Crystal, System, Theory, Remark, "Segregation energy from its most stable form, off the lattice sites beside an empty Co site, in bulk CoSi2 (negative if bound) [eV]"
Mo substituting for Co at the coincidence interface of Si-terminated CoSi2(111) with Ta-terminated WC-type TaN(0001), "substituting on the most open Co site, one solute atom per 0.86 nm², matched at 7:12 surface cells, rotated by 10.9°, TaN strained by -2.2% and -2.2%", r2SCAN meta-GGA, "not checked against measurements; an idealized interface, with no sites tried inside the TaN", -1.30